Compound & Symmetry & Functional & Result \\
\hline
CsNaCuP & P21/m & WC & electron effective mass 0.22 electron masses \\
LaAuAlGa5 & P4mm & DFT-r2SCAN & density of states within about 0.4 eV of the Fermi level 0.267 states/eV per atom; energy of mixing from LaAuGa6 and LaAuAl6 in the P4/mmm structure 24.75 meV/atom \\